BaCu2Te2O6Cl2 in P21, No. 4 | r2SCAN | magnetization M 0.0 μB/atom
Hf2TiPd4Sb4 in Pm | r2SCAN | magnetization M 0.0 μB/atom
Rh2SbO6 in P42/mnm, No. 136 | r2SCAN | magnetization M 0.1 μB/atom
FeCr2V in F-43m, No. 216 | r2SCAN | magnetization M 0.2 μB/atom
TiCo3Ir2Al2 in P-4m2 | r2SCAN | magnetization M 0.6 μB/atom
PuFeGeH2 in Cmcm | r2SCAN | magnetization M 0.0 μB/atom
double perovskite RuEuSr2O6 | r2SCAN | magnetization M 0.0 μB/atom
NiVGe in P21/m, No. 11 | r2SCAN | magnetization M 0.0 μB/atom
Rh6RuCr5 in Immm, No. 71 | r2SCAN | magnetization M 0.0 μB/atom
YbNpP2O8 in C2, No. 5 | r2SCAN | magnetization M 0.2 μB/atom
Rh4MoV3 in Pmma, No. 51 | r2SCAN | magnetization M 0.0 μB/atom
CeLiI3 in P21/m, No. 11 | r2SCAN+U | magnetization M 0.4 μB/atom